According to DFT-HSE06, the (100) facet of orthorhombic Ca2CuO3 (Immm, No. 71) (6.5 Å film) (remark: doubtful: it includes the strain energy of another functional's geometry) has a surface energy γ of 1.37 J/m^2.

According to DFT-r2SCAN, the (110) facet of cubic AlAu2Zr (Fm-3m, No. 225) (7.0 Å film) has a surface energy γ of 1.39 J/m^2.

At the vdW-DF-cx level, the (110) facet of orthorhombic MoNb3Ru (Cmcm, No. 63) (8.7 Å film) (remark: doubtful: it includes the strain energy of another functional's geometry) shows a surface energy γ of 3.20 J/m^2.

According to DFT-HSE06, the (11-20) facet of rhombohedral HgS2Zr (R-3m, No. 166) (7.2 Å film) has a surface energy γ of 0.47 J/m^2.

At the PET-OMat-S+D3(BJ) (machine-learned potential) level, the (100) facet of tetragonal AgPS4Zn (I-4, No. 82) (11.3 Å film) shows a surface energy γ of 0.45 J/m^2.

According to r²SCAN+SOC, the (11-20) facet of hexagonal C2SbSiTi4 (P-6m2, No. 187) (6.2 Å film) (remark: doubtful: it includes the strain energy of another functional's geometry) has a surface energy γ of 1.93 J/m^2.

At the PET-OMat-S (machine-learned potential) level, the (001) facet of monoclinic AsMnSe (P21/c, No. 14) (10.7 Å film) shows a surface energy γ of 0.67 J/m^2.

According to DFT (LDA), the (110) facet of half-Heusler AuBiCa (4.8 Å film) (remark: doubtful: it includes the strain energy of another functional's geometry) has a surface energy γ of 0.90 J/m^2.

According to DFT-HSE06, the (010) facet of orthorhombic CoPTi (Pnma, No. 62) (7.0 Å film) (remark: doubtful: it includes the strain energy of another functional's geometry) has a surface energy γ of 2.95 J/m^2.

At the WC level, the (001) facet of tetragonal AsIn (P42/mnm, No. 136) (8.6 Å film) (remark: doubtful: it includes the strain energy of another functional's geometry) shows a surface energy γ of 0.49 J/m^2. As measured, AsIn (F-43m) has a surface energy of 0.43 J/m² (single crystal, (110) face, indentation).

According to DFT-PBEsol, the (11-20) facet of hexagonal BaCdOS (P63mc, No. 186) (10.4 Å film) has a surface energy γ of 0.56 J/m^2.

At the r²SCAN+rVV10 level, the (001) facet of tetragonal Co2Ni3 (I4/mmm, No. 139) (17.5 Å film) (remark: doubtful: it includes the strain energy of another functional's geometry) shows a surface energy γ of 2.88 J/m^2.

According to HISS, the (100) facet of tetragonal IrO4Rb4 (I4/m, No. 87) (16.3 Å film) (remark: not the ground state; doubtful: it includes the strain energy of another functional's geometry) has a surface energy γ of 0.47 J/m^2.

At the DFT-r2SCAN level, the (11-20) facet of rhombohedral AsHfPZr (R3m, No. 160) (5.5 Å film) shows a surface energy γ of 1.80 J/m^2.

At the DFT (LDA) level, the (110) surface of TaTcIrAl (F-43m) (13.1 Å film) (remark: doubtful: it includes the strain energy of another functional's geometry) shows a surface energy γ of 2.99 J/m^2.

At the rev-vdW-DF2 level, the (10-10) facet of hexagonal AuCu2Mg3Y3 (P-62m, No. 189) (19.2 Å film) (remark: doubtful: it includes the strain energy of another functional's geometry) shows a surface energy γ of 1.29 J/m^2.